Computed values

At the r2SCAN shifted to the HSE06 gap level, Cs2KPuO5 [Immm] shows a refractive index along the a axis at 589 nm of 2.05, a b-axis refractive index at 589 nm of 1.99 and a refractive index along the c axis at 589 nm of 2.03.
At the r2SCAN level, La2RuRh3Sb4 [P-4m2] shows an electric field gradient (EFG) V$_{zz}$ at lanthanum nuclei of 2.15 ×10²¹ V/m², a (V$_{xx}$ − V$_{yy}$)/V$_{zz}$ at the La site of 0.46, a modulus of the lanthanum nuclear quadrupole coupling e²Qq/h of 10.7 MHz, a highest La NQR frequency of 2.24 MHz, an electric field gradient (EFG) V$_{zz}$ at ruthenium nuclei of -6.74 ×10²¹ V/m² and a (V$_{xx}$ − V$_{yy}$)/V$_{zz}$ at the Ru site of 0.00.
At the r2SCAN level, tetragonal Sr$_{2}$Ir$_{3}$PtGe$_{4}$ [#115] shows a hyperbolic bandwidth of 0.00 eV and an average interband ε₂ between 800 and 2500 nm of 45.
At the r2SCAN level, orthorhombic LaRu$_{2}$B$_{2}$ [#70] shows an ε$_{2}$^inter(0.5 eV) of 37, an ε$_{2}$^inter(0.75 eV) of 33, an ε$_{2}$^inter(1 eV) of 25, an ε$_{2}$^inter(1.25 eV) of 20, an ε$_{2}$^inter(1.5 eV) of 19 and an ε$_{2}$^inter(2 eV) of 23.
At the HSE06 level, monoclinic U$_{3}$F$_{12}$·H$_{2}$O [#8] shows a calculated direct gap E$_{g}$^dir of 3.23 eV. When it is measured, the band gap is 3.8 eV.
At the r2SCAN level, CeAl2Ge2 [P-3m1] shows a d$_{NN}$(Al–Ge) of 2.55 Å and a d$_{NN}$(Ce–Ge) of 3.10 Å.
At the r2SCAN+U shifted to the HSE06 gap level, Na2UF6 [P-3] shows an absorption threshold for vertical transitions at α = 1 μm⁻¹ of 4.48 eV, a calculated absorption onset energy minus bandgap of 0.77 eV, an absorption threshold for vertical transitions at α = 10 μm⁻¹ of 6.93 eV, a direct-transition absorption coefficient α(589 nm) of 0.00 per μm and an ideal PCE at 0.5 μm absorber thickness (direct transitions only) of 0.0 %.
According to r2SCAN+rVV10, montroydite (HgO) has a bulk modulus of 52 GPa. As measured, it has a bulk modulus of 44 GPa.
At the r2SCAN level, Pd2AuSe3 [P-3m1] shows a ρλ product along the least favorable axis of 45.7 ×10⁻¹⁶ Ω m².
At the HSE06 level, TlCrO3 [Pnma] shows a calculated energy gap of 1.4 eV.
At the r2SCAN level, hexagonal DyCuSn [#194] shows an unscreened Drude plasma frequency ħω_p of 3.19 eV, a smallest principal Drude plasma energy ħω_p of 2.22 eV, a lowest bulk plasmon energy of 13.98 eV, a plasmonic quality factor −ε$_{1}$/ε$_{2}$ at 633 nm of 0.37, an absorptance averaged over the solar spectrum in the opaque limit of 47 % and a daylight transmission at 10 nm thickness of 38 %.
According to r2SCAN, CuInSeS [Cc] has a C$_{46}$ of -0.6 GPa.
At the r2SCAN+rVV10 level, triclinic C$_{13}$H$_{11}$CuN$_{3}$O$_{5}$S [#1] shows a d$_{NN}$(Cu–O) of 1.97 Å.
At the r2SCAN level, hexagonal Sc$_{6}$FeBi$_{2}$ [#189] shows a net magnetization of 0.1 μ_B/atom.
According to r2SCAN, orthorhombic Sr$_{2}$NiAgAs$_{4}$ [#38] has an arsenic 4p occupation number per atom of 4.0 and an arsenic 4p band centre (filled states only, Fermi level at zero) of -3.29 eV.
At the r2SCAN level, NbPd6Sb [P4/mmm] shows a modulus of the antimony nuclear quadrupole coupling e²Qq/h of 16.6 MHz and a highest Sb NQR frequency of 4.98 MHz.
According to HSE06, monoclinic Ga$_{2}$AlCrSe$_{6}$ [#15] has a calculated direct gap E$_{g}$^dir of 1.58 eV.
According to r2SCAN, trigonal Zr$_{3}$GeCN [#164] has a zirconium 4d occupation number per atom of 2.8, a zirconium 4d band centre (filled states only, Fermi level at zero) of -3.20 eV, a germanium 4s occupation number per atom of 1.5, a germanium 4s band centre (filled states only, Fermi level at zero) of -8.74 eV, a germanium 4p occupation number per atom of 2.8 and a germanium 4p band centre (filled states only, Fermi level at zero) of -2.88 eV.
At the r2SCAN+rVV10 level, Sr2AuTe [Cmcm] shows a gold 5d occupation number per atom of 9.9, a gold 5d band centre (filled states only, Fermi level at zero) of -4.67 eV, a tellurium 5s occupation number per atom of 1.8, a tellurium 5s band centre (filled states only, Fermi level at zero) of -11.72 eV, a tellurium 5p occupation number per atom of 5.4 and a tellurium 5p band centre (filled states only, Fermi level at zero) of -3.31 eV.
According to r2SCAN+U, Ba2YMn2F11 [P32] has a CBM effective mass of 0.61 m_e.
At the r2SCAN level, tetragonal Y$_{5}$SiSe$_{4}$ [#87] shows a volume of 24 Å3/atom.
According to r2SCAN, tetragonal Y$_{2}$Ni$_{3}$RhAs$_{4}$ [#115] has a CIELAB lightness L* of 77, a redness (a*) of -1, a yellowness (b*) of 3 and a chroma C* of 4.
According to r2SCAN, tetragonal NbSiSb [#129] has an electric field gradient (EFG) V$_{zz}$ at antimony nuclei of 8.92 ×10²¹ V/m², a (V$_{xx}$ − V$_{yy}$)/V$_{zz}$ at the Sb site of 0.00, a modulus of the antimony nuclear quadrupole coupling e²Qq/h of 117 MHz and a highest Sb NQR frequency of 35.2 MHz.
According to r2SCAN, orthorhombic Fe$_{2}$CoNi$_{5}$ [#55] has a Fe 3d PDOS at E$_{F}$ (states/eV/Fe atom) of 0.17, a Co 3d PDOS at E$_{F}$ (states/eV/Co atom) of 0.36 and a Ni 3d PDOS at E$_{F}$ (states/eV/Ni atom) of 0.35.
At the r2SCAN level, rhombohedral ScPd$_{3}$Au$_{3}$ [#148] shows an electronic density of states at the Fermi level N(E$_{F}$) of 0.46 per eV per atom.
According to r2SCAN, rhombohedral La$_{2}$RhPt$_{6}$B [#166] has an ε$_{2}$^inter(0.5 eV) of 61, an ε$_{2}$^inter(0.75 eV) of 56, an ε$_{2}$^inter(1 eV) of 45, an ε$_{2}$^inter(1.25 eV) of 34, an ε$_{2}$^inter(1.5 eV) of 21 and an ε$_{2}$^inter(2 eV) of 23.
According to r2SCAN, Al5O3N3 [Pmm2] has a CBM effective mass of 0.53 m_e.
At the r2SCAN level, PdSnF6 [P-31c] shows a modulus of rigidity (G) of 23.3 GPa, an E-modulus of 58.8 GPa, a Poisson's ratio ν of 0.26, a ρ of 5.12 g/cm3, a bulk modulus −V(∂P/∂V) of 40.3 GPa and a universal anisotropy index A^U of 1.6.
At the HSE06 level, Nd2(CN2)S2 [C2/m] (remark: 4f levels left out) shows a calculated energy gap of 3.8 eV.
At the r2SCAN+rVV10 level, monoclinic Cs$_{3}$BaCe$_{2}$S$_{6}$ [#12] shows a d$_{NN}$(Ce–S) of 2.82 Å, a d$_{NN}$(Ba–S) of 3.11 Å and a d$_{NN}$(Cs–S) of 3.38 Å.
According to r2SCAN+rVV10 shifted to the HSE06 gap, monoclinic K$_{2}$Li$_{2}$PaSe$_{4}$ [#12] has a refractive index at 6° from [001] at a wavelength of 589 nm of 2.14, a refractive index at 589 nm nearly normal to the bc plane of 2.22 and a b-axis refractive index at 589 nm of 2.24.
At the r2SCAN+rVV10 level, KTlPu2Cl8 [P2/m] shows a magnetization of 0.35 T.